First-principles data

- W4S7Te [Pm, no. 6], P on the S site (P_S) (site 7 of 7), on 1 of 28 sublattice sites: HSE06+D3(BJ) calculated largest energy gap near the Fermi level 0.829 eV, calculated gap between the highest occupied and lowest unoccupied levels 0.000 eV
- rutile (TiO2), Rh on the Ti site (Rh_Ti), on 1 of 16 sublattice sites: HSE (remark: doubtful) calculated largest energy gap near the Fermi level 1.525 eV [expt.: undoped TiO2 (rutile, P42/mnm): band gap = 3.0 eV]
- Li4SeO5 [C2/c, no. 15]: DD-RSH-CAM calculated largest energy gap near the Fermi level 7.296 eV, calculated gap between the highest occupied and lowest unoccupied levels 7.296 eV
- KFeMo2O8 (potassium iron molybdenum oxide) [P-3, no. 147], neutral Fe-on-Mo antisite defect (Fe_Mo), 36 atoms per supercell: GGA-PBEsol calculated largest energy gap near the Fermi level 0.317 eV, calculated gap between the highest occupied and lowest unoccupied levels 0.317 eV
- Zn4SSeTe2 [R3m, no. 160]: evGW0@r2SCAN calculated largest energy gap near the Fermi level 1.574 eV, calculated gap between the highest occupied and lowest unoccupied levels 1.574 eV
- SnHf3SSe7 [P3m1, no. 156], neutral Sn-on-Hf antisite defect (Sn_Hf) (site 3 of 3), 36 atoms per supercell: HSE06+D3(BJ) calculated largest energy gap near the Fermi level 0.707 eV, calculated gap between the highest occupied and lowest unoccupied levels 0.707 eV
- tetragonal SrHfO3 [I4/mcm]: AM05 calculated largest energy gap near the Fermi level 4.041 eV, calculated gap between the highest occupied and lowest unoccupied levels 4.041 eV [expt.: SrHfO3 (cubic perovskite, Pm-3m): band gap = 6.1 eV]
- Bi3AgO4Br2 [Amm2, no. 38], neutral Br vacancy (V_Br) (20-fold site), 30 atoms per supercell: DFT-LDA calculated largest energy gap near the Fermi level 0.965 eV, calculated gap between the highest occupied and lowest unoccupied levels 0.000 eV